{"formula": "monoclinic SrZnSn2", "sg": "P21/m, No. 11", "xc": "G₀W₀@HSE06 with spin-orbit coupling", "G0W0 class margin [eV]": 0.08}
{"formula": "tetragonal AgCd2AlS4", "sg": "I-42m, No. 121", "case": "start: r²SCAN", "xc": "G0W0's levels and their symmetry (from r2SCAN, with HSE06's spin-orbit coupling)", "G0W0 class margin [eV]": 2.77, "E_inv (G0W0, negative for inverted bands) [eV]": 2.77}
{"formula": "tetragonal CaSn3Te4", "sg": "P4/mmm, No. 123", "case": "start: HSE06", "xc": "G₀W₀@HSE06 with spin-orbit coupling", "G0W0 class margin [eV]": 0.22, "E_inv (G0W0, negative for inverted bands) [eV]": 0.22}
{"formula": "hexagonal Ca2ZnSn3", "sg": "P63/mmc, No. 194", "xc": "G₀W₀@HSE06 with spin-orbit coupling", "G0W0 class margin [eV]": 0.45}